Computed values

We ran HSEsol on Pd4Te3SeS4 (P1) (remark: doubtful: it includes the strain energy of another functional's geometry) and found that its energy of mixing from PdSeS and PdTeS in the Pca21 structure is -25.17 meV/atom. We ran PET-MAD-S 1.6 (machine-learned potential) on a (001) slab of SnS₂ (tin disulfide) (No. 227) (5.2 Å film) and found that its surface energy is 0.39 J/m2.